First-principles data

crystal & symmetry & functional & result \\
\hline
P$_2$Te$_3$O$_{11}$ & P2$_1$/c, #14 & r²SCAN & elastic constant (C44) 16.7 GPa; elastic constant (C55) 42.5 GPa; elastic constant (C66) 25.9 GPa; elastic constant (C15) -24.3 GPa; elastic constant (C25) -6.9 GPa; elastic constant (C35) 18.4 GPa \\
Au$_3$Sn$_3$Sb & P2$_1$/m, #11 & r²SCAN & resistivity times mean free path along worst axis 31.8 ×10⁻¹⁶ Ω m² \\
Co3RuAl4 & P4/mmm & r²SCAN & log moment slope with log volume 5.87; hydrostatic bulk modulus 180 GPa \\
Zr$_4$CoNi$_3$ & Pmm2, #25 & r²SCAN & volume 16.4 Å³ per atom \\
SrNi$_5$Ge$_2$ & Immm, #71 & r²SCAN & permittivity at 633 nm (ε1) -8.0; permittivity at 633 nm (ε2) 16 \\
YIn$_2$Ga & P4/mmm, #123 & r²SCAN & mean Bader basin volume (Y) 16.6 Å³; mean Bader basin volume (In) 25.5 Å³; mean Bader basin volume (Ga) 23.7 Å³ \\
C6H12F6O8S4Sr & C2/c & r2SCAN+rVV10 & shear modulus 8.6 GPa; Young's modulus 21.7 GPa; Poisson ratio 0.26; density 2.19 g/cm³; hydrostatic bulk modulus 14.8 GPa; universal anisotropy index 0.48 \\
CrRh$_3$Pt$_{12}$ & P4/mmm, #123 & r²SCAN & site moments (Cr) -3.13 μB \\